Calculated properties

According to LAK on r2SCAN geometries, a Zn atom (bonded to 4 O; 2.55 Å from the defect) at an O vacancy holding two H (charge +2; as one H on metal and a hydroxyl; the missing O was bonded to 3 In and 1 Ga; nearest metals Ga at 1.8 Å, In at 2.3 Å, In at 2.3 Å, In at 2.3 Å and In at 3.5 Å) in amorphous mixed oxide of indium, gallium and zinc in the atomic proportions 5:1:3 (remark: such values missed their lab check; a learned potential made the glass) has a ⁶⁷Zn quadrupole coupling C_Q (eQV_zz/h) of 37.5 MHz. At the LAK on r2SCAN geometries level, a Zn atom (bonded to 4 O at 1.89 to 2.07 Å) in amorphous mixed oxide of indium, gallium and zinc in the atomic proportions 4:2:3 (quenched structure 2, no defects) (remark: such values missed their lab check; a learned potential made the glass) shows a ⁶⁷Zn quadrupole coupling C_Q (eQV_zz/h) of 25.8 MHz. According to r2SCAN meta-GGA, a Zn atom (bonded to 3 O; 3.27 Å from the defect) at an O vacancy (charge 0; the missing O was bonded to 1 Ga and 3 Zn; nearest metals Zn at 1.7 Å, Ga at 1.8 Å, Zn at 2.2 Å, Zn at 3.3 Å and Zn at 3.5 Å) in InGaZnO4 (amorphous, low density, 5.53 g/cm³) (remark: such values missed their lab check; a learned potential made the glass) has a ⁶⁷Zn quadrupole coupling C_Q (eQV_zz/h) of 49.8 MHz and an EFG tensor asymmetry of 0.56. At the LAK on r2SCAN geometries level, a Zn atom (bonded to 4 O; 2.87 Å from the defect) at interstitial H (charge -1; as H on metal; nearest metals Zn at 1.6 Å, Ga at 2.4 Å, Zn at 2.8 Å, Zn at 2.9 Å and Zn at 3.0 Å) in amorphous mixed oxide of indium, gallium and zinc in the atomic proportions 1:3:6 (remark: such values missed their lab check; a learned potential made the glass; usually not the lowest form at this charge) shows a ⁶⁷Zn quadrupole coupling C_Q (eQV_zz/h) of -20.6 MHz. According to LAK on r2SCAN geometries, a Zn atom (bonded to 4 O; 2.50 Å from the defect) at interstitial H (charge -1; as a hydroxyl; nearest metals Ga at 2.4 Å, Zn at 2.5 Å, Zn at 2.5 Å, Zn at 2.7 Å and Ga at 2.7 Å) in amorphous mixed oxide of indium, gallium and zinc in the atomic proportions 1:3:2 (remark: such values missed their lab check; a learned potential made the glass; metals trap two of the electrons, and in HSE06 such forms are almost never as stable as charge +1; includes a lasting rearrangement of the glass) has a ⁶⁷Zn quadrupole coupling C_Q (eQV_zz/h) of -18.5 MHz. At the r2SCAN with semicore states level, a Zn atom (bonded to 4 O at 1.91 to 2.08 Å) in amorphous mixed oxide of indium, gallium and zinc in the atomic proportions 2:1:2 (quenched structure 3, no defects) (remark: such values missed their lab check; a learned potential made the glass) shows a ⁶⁷Zn quadrupole coupling C_Q (eQV_zz/h) of -26.3 MHz. According to r2SCAN with semicore states, a Zn atom (bonded to 4 O at 1.87 to 2.15 Å) in amorphous mixed oxide of indium, gallium and zinc in the atomic proportions 1:1:2 (quenched structure 2, no defects) (remark: such values missed their lab check; a learned potential made the glass) has a ⁶⁷Zn quadrupole coupling C_Q (eQV_zz/h) of -29.6 MHz. At the LAK on r2SCAN geometries level, a Zn atom (bonded to 4 O; 2.46 Å from the defect) at interstitial H (charge -1; as H on metal; nearest metals Zn at 1.7 Å, In at 1.8 Å, Zn at 2.5 Å, In at 2.8 Å and Zn at 3.3 Å) in amorphous oxide of In and Zn in the atomic ratio 1:1 (remark: such values missed their lab check; a learned potential made the glass; usually not the lowest form at this charge; the sign means little, as η is near 1) shows a ⁶⁷Zn quadrupole coupling C_Q (eQV_zz/h) of -18.8 MHz. At the r2SCAN meta-GGA level, a Zn atom (with a share of the trapped electrons; neighbours O at 1.95, 1.96 and 2.07 Å; nearest metal In at 2.58 Å; 3.04 Å from the defect) at interstitial H (charge -1; as a hydroxyl; nearest metals Zn at 2.3 Å, Zn at 2.4 Å, Zn at 2.5 Å, In at 2.8 Å and Zn at 3.0 Å) in amorphous oxide of In and Zn in the atomic ratio 1:2 (remark: such values missed their lab check; a learned potential made the glass; metals trap two of the electrons, and in HSE06 such forms are almost never as stable as charge +1) shows a ⁶⁷Zn quadrupole coupling C_Q (eQV_zz/h) of 14.8 MHz and an EFG tensor asymmetry of 0.49. According to HSE06 on r2SCAN geometries, a Zn atom (bonded to 4 O; 3.53 Å from the defect) at an O vacancy holding two H (charge 0; as two H on metals; the missing O was bonded to 2 Ga and 1 Zn; nearest metals Ga at 1.7 Å, Zn at 1.9 Å, Ga at 2.9 Å, Zn at 3.4 Å and Zn at 3.6 Å) in amorphous oxide of Ga and Zn in the atomic ratio 1:5 (remark: such values missed their lab check; a learned potential made the glass; includes a lasting rearrangement of the glass) has a ⁶⁷Zn quadrupole coupling C_Q (eQV_zz/h) of -30.4 MHz. According to LAK on r2SCAN geometries, a Zn atom (bonded to 4 O at 1.94 to 2.05 Å) in amorphous In-Ga-Zn oxide (In:Ga:Zn = 1:1:4) (defect-free, quenched sample 3) (remark: such values missed their lab check; a learned potential made the glass) has a ⁶⁷Zn quadrupole coupling C_Q (eQV_zz/h) of -21.2 MHz. According to LAK on r2SCAN geometries, a Zn atom (bonded to 5 O; 2.44 Å from the defect) at interstitial H (charge +1; as a hydroxyl; nearest metals Zn at 2.4 Å, Zn at 2.4 Å, Zn at 2.4 Å, In at 2.5 Å and In at 2.7 Å) in amorphous oxide of In and Zn in the atomic ratio 1:3 (remark: such values missed their lab check; a learned potential made the glass) has a ⁶⁷Zn quadrupole coupling C_Q (eQV_zz/h) of 12.0 MHz. According to r2SCAN meta-GGA, a Zn atom (bonded to 5 O; 3.66 Å from the defect) at an O vacancy holding one H (charge -1; as H on metal; the missing O was bonded to 2 In and 2 Zn; nearest metals Zn at 1.9 Å, In at 1.9 Å, Zn at 2.3 Å, In at 2.6 Å and Zn at 3.7 Å) in amorphous mixed oxide of indium, gallium and zinc in the atomic proportions 2:1:3 (remark: such values missed their lab check; a learned potential made the glass; it may ionize in a larger cell; metals trap two of the electrons, and in HSE06 such forms are almost never as stable as charge +1) has a ⁶⁷Zn quadrupole coupling C_Q (eQV_zz/h) of 14.9 MHz and an EFG tensor asymmetry of 0.56. According to LAK on r2SCAN geometries, a Zn atom (bonded to 5 O at 1.99 to 2.17 Å) in amorphous oxide of Ga and Zn in the atomic ratio 2:1 (quenched structure 2, no defects) (remark: such values missed their lab check; a learned potential made the glass; the sign means little, as η is near 1) has a ⁶⁷Zn quadrupole coupling C_Q (eQV_zz/h) of -15.8 MHz. According to r2SCAN meta-GGA, a Zn atom (bonded to 5 O; 2.70 Å from the defect) at an O vacancy (charge +2; the missing O was bonded to 3 In and 1 Zn; nearest metals In at 2.3 Å, In at 2.4 Å, In at 2.4 Å, Zn at 2.7 Å and Ga at 3.6 Å) in amorphous mixed oxide of indium, gallium and zinc in the atomic proportions 4:1:1 (remark: such values missed their lab check; a learned potential made the glass; includes a lasting rearrangement of the glass) has a ⁶⁷Zn quadrupole coupling C_Q (eQV_zz/h) of -26.3 MHz and an EFG tensor asymmetry of 0.33. At the HSE06 on r2SCAN geometries level, a Zn atom (bonded to 4 O at 1.87 to 2.10 Å) in amorphous mixed oxide of indium, gallium and zinc in the atomic proportions 2:1:1 (quenched structure 5, no defects) (remark: such values missed their lab check; a learned potential made the glass) shows a ⁶⁷Zn quadrupole coupling C_Q (eQV_zz/h) of -22.7 MHz. According to HSE06 on r2SCAN geometries, a Zn atom (bonded to 3 O; to 4 O without the defect; 1.98 Å from the defect) at an O vacancy (charge 0; the missing O was bonded to 1 Ga and 3 Zn; nearest metals Zn at 1.5 Å, Ga at 1.7 Å, Zn at 2.0 Å, Zn at 3.1 Å and Zn at 3.2 Å) in amorphous oxide of Ga and Zn in the atomic ratio 1:2 (remark: such values missed their lab check; a learned potential made the glass) has a ⁶⁷Zn quadrupole coupling C_Q (eQV_zz/h) of -37.0 MHz. At the HSE06 on r2SCAN geometries level, a Zn atom (bonded to 4 O; 3.59 Å from the defect) at an O vacancy (charge +2; the missing O was bonded to 1 In and 3 Zn; nearest metals Zn at 2.0 Å, Zn at 2.0 Å, Zn at 2.3 Å, In at 2.7 Å and In at 3.3 Å) in amorphous oxide of In and Zn in the atomic ratio 2:1 (remark: such values missed their lab check; a learned potential made the glass) shows a ⁶⁷Zn quadrupole coupling C_Q (eQV_zz/h) of 19.0 MHz. At the LAK on r2SCAN geometries level, a Zn atom (bonded to 4 O at 1.95 to 2.06 Å) in amorphous In-Ga-Zn oxide (In:Ga:Zn = 5:1:6) (defect-free, quenched sample 4) (remark: such values missed their lab check; a learned potential made the glass) shows a ⁶⁷Zn quadrupole coupling C_Q (eQV_zz/h) of -20.4 MHz. According to LAK on r2SCAN geometries, a Zn atom (bonded to 4 O; to 5 O without the defect; 2.59 Å from the defect) at an O vacancy holding one H (charge +1; as H on metal; the missing O was bonded to 1 In, 2 Ga and 1 Zn; nearest metals Ga at 1.8 Å, In at 2.0 Å, Ga at 2.5 Å, Zn at 2.6 Å and Ga at 3.7 Å) in amorphous mixed oxide of indium, gallium and zinc in the atomic proportions 1:2:1 (remark: such values missed their lab check; a learned potential made the glass; the sign means little, as η is near 1) has a ⁶⁷Zn quadrupole coupling C_Q (eQV_zz/h) of 14.3 MHz. According to LAK on r2SCAN geometries, a Zn atom (bonded to 4 O; 2.56 Å from the defect) at interstitial H (charge -1; as H on metal; nearest metals Zn at 1.8 Å, In at 1.8 Å, Ga at 2.3 Å, Zn at 2.6 Å and In at 3.5 Å) in amorphous In-Ga-Zn oxide (In:Ga:Zn = 3:1:2) (remark: such values missed their lab check; a learned potential made the glass; usually not the lowest form at this charge) has a ⁶⁷Zn quadrupole coupling C_Q (eQV_zz/h) of 21.7 MHz.